When the (1 0 0) LaRh₂Si₂N surface (I4/mmm, No. 139) (d_slab = 6.0 Å) is calculated with HSE12s, the near-Fermi-level density of states (DOS, window half-width ≈ 0.2 eV) is 0.391 states/eV per atom.
When the (1 0 0) facet of ScAuAg intermetallic (P4/nmm, No. 129) (d_slab = 3.5 Å) is calculated with r²SCAN, the near-Fermi-level density of states (DOS, window half-width ≈ 0.2 eV) is 0.841 states/eV per atom.
When the (0 1 0) facet of Ca₆AgGa₅ intermetallic (Cmmm, No. 65) (d_slab = 23.0 Å) is calculated with r²SCAN, the near-Fermi-level density of states (DOS, window half-width ≈ 0.2 eV) is 0.529 states/eV per atom.
We ran optPBE-vdW on the (1 1 0) facet of NiAuSn₆ intermetallic (C2/m, No. 12) (d_slab = 9.9 Å) and found that its near-Fermi-level density of states (DOS, window half-width ≈ 0.2 eV) is 0.509 states/eV per atom.